A Zn atom (neighbours O at 1.93, 1.94, 1.96 and 2.03 Å; nearest metal Zn at 2.91 Å; 4.52 Å from the defect) at interstitial H (charge 0; as H on metal; nearest metals Zn at 1.7 Å, In at 2.3 Å, In at 2.5 Å, In at 3.1 Å and Zn at 3.2 Å) in In-Ga-Zn oxide (amorphous, 5:1:6 metal atomic ratio) was studied in LAK on r2SCAN geometries (remark: a learned potential made the glass; the structure isn't a minimum in HSE06; this form is never the stable one in HSE06), where its s-channel spin population in the atom's projector augmented-wave sphere equals -0.001 electrons, its α minus β p-electron population in the atom's PAW sphere equals 0.001 electrons and its local d spin magnetization in the PAW sphere equals 0.007 electrons.